DFT results

1. monoclinic ordered In$_{0.75}$Ga$_{0.25}$As$_{0.25}$P$_{0.25}$Sb$_{0.5}$ (Cm, no. 8): r²SCAN+SOC ΔE$_{mix}$ vs. Cm In$_{3}$GaAs$_{2}$Sb$_{2}$ and Cm In$_{3}$GaP$_{2}$Sb$_{2}$ -0.754 meV per atom